{"formula": "Y3Sc2Ga3N8", "sg": "Cm", "xc": "LDA", "remark": "doubtful: it includes the strain energy of another functional's geometry", "formation energy [eV per atom]": -1.40}
{"formula": "NbW", "sg": "Pm-3m, cubic", "xc": "rSCAN", "remark": "doubtful: it includes the strain energy of another functional's geometry", "formation energy [eV per atom]": -0.04}
{"formula": "CNa6S", "sg": "R-3m, rhombohedral", "xc": "AM05", "formation energy [eV per atom]": 0.24}
{"formula": "AlGa2N3", "sg": "P3m1, trigonal", "case": "P3m1-type order, 33% pairs of dissimilar atoms", "xc": "PBE+D3(BJ)", "remark": "doubtful: it includes the strain energy of another functional's geometry", "formation energy [eV per atom]": -0.86}
{"formula": "monoclinic BaBiO3", "sg": "C2/m", "xc": "r2SCAN", "remark": "doubtful: it includes the strain energy of another functional's geometry", "formation energy [eV per atom]": -2.04}
{"formula": "As4Na4SbTa", "sg": "I222, orthorhombic", "xc": "PBE", "formation energy [eV per atom]": -0.34}
{"formula": "LaO4Ta", "sg": "Cmmm, orthorhombic", "xc": "SevenNet-l3i5 (machine-learned potential)", "formation energy [eV per atom]": -3.03}
{"formula": "BrCaSb", "sg": "Fmmm, orthorhombic", "xc": "revPBE+D3(BJ)", "formation energy [eV per atom]": -1.28}
{"formula": "Hf2O9Pb3Zr", "sg": "Cmmm, orthorhombic", "xc": "PBEsol", "formation energy [eV per atom]": -2.60}
{"formula": "Ba2CuSe3", "sg": "P-6", "xc": "MS2", "remark": "doubtful: it includes the strain energy of another functional's geometry", "formation energy [eV per atom]": -1.06}
{"formula": "Br3I3Zr2", "sg": "Pm, monoclinic", "xc": "PBE+D3(BJ)", "formation energy [eV per atom]": -1.44}
{"formula": "NiO", "sg": "Fm-3m", "experiment": "formation enthalpy -57.5 kcal/mol (298 K)", "xc": "rVV10", "remark": "not the ground state", "formation energy [eV per atom]": -0.70}